Simulation summary

crystal & space group & case & theory & result \\
\hline
c-elemental silicon & - & $\mathrm{B_{Si}}$-$\mathrm{Mn_{i}}$, q = 0, point group Cs, approximately C_3v & RPBE at r²SCAN's lattice & average distance between the defect B and its 4 neighbouring Si atoms in a supercell of 64 lattice sites sampled at a single k-point 2.125 Å \\
4H-carborundum & P6$_3$mc & $\mathrm{B_{C}}$-$\mathrm{S_{C}}$, 4H polytype, charge state 0, C1 symmetry, close to Cs & RPBE at r²SCAN's lattice & mean B–Si distance (defect B to 4 Si neighbours) 1.901 Å \\